First-principles data

Lu3GaO6 (space group #36) | r2SCAN meta-GGA | electron DOS mass 0.41 m0 | minimum directional electron effective mass 0.39 m0 | heaviest principal electron mass 0.44 m0 | energy of the next band above the CBM at the same k-point, relative to the CBM 1.38 eV | m*_DOS,h 6.43 m0 | smallest principal effective mass of holes 0.98 m0
Ba2LuSbO6 (space group Fm-3m) | HSE06 hybrid DFT | magnetic moment 0.00 μB/atom
SrScSiH (space group #187) | HSE06 hybrid DFT | calculated minimum direct energy gap 0.84 eV | theoretical density 3.23 g/cm^3 | decomposition energy (negative if stable) 168 meV atom⁻¹
SmPdSn (space group #62) | r2SCAN, harmonic | r²SCAN average force constant of tin 126 N/m
KLiHfTe3 (space group #62) | r2SCAN meta-GGA (remark: without LO-TO splitting) | highest Γ-point phonon frequency 364 cm-1
C15 CaPd2 (space group #227) | r2SCAN meta-GGA | bulk resistivity at room temperature 21.3 μΩ·cm
CdMo6Se8 (space group #148) | r2SCAN meta-GGA | theoretical density 6.95 g/cm^3 | decomposition energy (negative if stable) 31 meV atom⁻¹ | cohesive energy E_c 4.26 eV atom⁻¹ | total DOS at the Fermi energy 0.65 per eV per atom
PdAu2Cd (space group P4/mmm), wavelength: 633, thickness: 10 | r2SCAN meta-GGA | chroma √(a*² + b*²) 9 | solar absorptance α_s (flat surface) 32 % | daylight transmittance at a film thickness of 10 nm 31 % | photon-energy span of the hyperbolic band 0.00 eV | reflectivity difference ΔR between polarisations at λ = 633 nm 1 points | average 400–700 nm optical absorption per particle volume for a small spherical nanoparticle in water 20.3 μm² per μm³
NaF3 (space group #58) | HSE06 hybrid DFT | calculated bandgap 4.53 eV
RbReO2Cl4 (space group #1) | r2SCAN+rVV10 | magnetic moment 0.00 μB/atom
CaFeZnAs2 (space group P21/c) | r2SCAN meta-GGA | volume 20.3 Å³ per atom
Zn6SiO8 (space group I-42m) | HSE06 hybrid DFT | magnetic moment 0.00 μB/atom
ordered Ga0.5Al0.5PS4 (space group #16) | the Bethe-Salpeter equation (on r2SCAN's bands) | total oscillator strength of the lowest bright exciton 0.15 per nm³ | exciton singlet–triplet splitting 297.4 meV | lowest bright exciton oscillator strength for optimally polarised light 0.4 per nm³ | S_1 exciton binding energy (BSE) 1.211 eV | energy separation from S_1 to the first bright excitonic state 1011 meV
defect chalcopyrite mercury gallium selenide | r2SCAN meta-GGA | electronic contribution to the dielectric constant from r2SCAN 7.62
RbIBr2 (rubidium dibromoiodide) (space group #166) | r2SCAN+rVV10 | ΔE_f -1.05 eV atom⁻¹
RhPdBe2 (space group #63) | r2SCAN meta-GGA | ΔE_f -0.67 eV atom⁻¹